Crystal  Space group  Theory  Remark  E_form [eV/atom]
Hf2N2S  Immm, No. 71  DFT-r2SCAN  -  -2.04
BaSrCuSb2 (barium strontium copper antimonide)  Cmc21, No. 36  rev-vdW-DF2  doubtful: it includes the strain energy of another functional's geometry  -0.73
intermetallic Sc2Pd4ZnGa  P4/mmm, No. 123  MS0  doubtful: it includes the strain energy of another functional's geometry  -0.89
Bi2Sb2S2Te3Se  Cm, No. 8  optB86b-vdW  doubtful: it includes the strain energy of another functional's geometry  -0.26
Mn2W  C2/m  DFT-PBEsol  -  0.12
InAl2B2As5  Imm2  PET-MAD-S 1.6 (machine-learned potential)  -  -0.18
Rb3As  Fm-3m  AM05  -  -0.33
InCu2Sb  Pmmm  OFR2  -  0.19